1. multilayer WSe₂ with 4 layers in AbA–BcB–CbC–BcB registry, stacking written from the bottom layer up, anion sites capitalized: rev-vdW-DF2 (remark: not checked against measurements) out-of-plane distance between the interfacial atomic planes of layers 1 and 2 from the bottom 3.184 Å, out-of-plane distance between the interfacial atomic planes of layers 2 and 3 from the bottom 3.176 Å, out-of-plane distance between the interfacial atomic planes of layers 3 and 4 from the bottom 3.176 Å
2. 6-layer stack of BN in Ab Bc Ca Ab Bc Ca stacking, stacking written from the bottom layer up, anion sites capitalized: rev-vdW-DF2 (remark: not checked against measurements) out-of-plane distance between the interfacial atomic planes of layers 1 and 2 from the bottom 3.272 Å, out-of-plane distance between the interfacial atomic planes of layers 2 and 3 from the bottom 3.261 Å, out-of-plane distance between the interfacial atomic planes of layers 3 and 4 from the bottom 3.260 Å, out-of-plane distance between the interfacial atomic planes of layers 4 and 5 from the bottom 3.261 Å, out-of-plane distance between the interfacial atomic planes of layers 5 and 6 from the bottom 3.272 Å
3. a 5-layer stack of MoS2 in AbA BcB CbC BcB AbA stacking, sites lettered from the bottom, anions in capitals: DFT-LDA (remark: not checked against measurements) out-of-plane distance between the interfacial atomic planes of layers 1 and 2 from the bottom 2.894 Å, out-of-plane distance between the interfacial atomic planes of layers 2 and 3 from the bottom 2.928 Å, out-of-plane distance between the interfacial atomic planes of layers 3 and 4 from the bottom 2.928 Å, out-of-plane distance between the interfacial atomic planes of layers 4 and 5 from the bottom 2.894 Å
4. 5-layer stack of WS2 in AbA CaC AbA CaC AcA stacking, stacking written from the bottom layer up, anion sites capitalized: optB86b-vdW (remark: not checked against measurements) out-of-plane distance between the interfacial atomic planes of layers 1 and 2 from the bottom 3.068 Å, out-of-plane distance between the interfacial atomic planes of layers 2 and 3 from the bottom 3.066 Å, out-of-plane distance between the interfacial atomic planes of layers 3 and 4 from the bottom 3.066 Å, out-of-plane distance between the interfacial atomic planes of layers 4 and 5 from the bottom 3.076 Å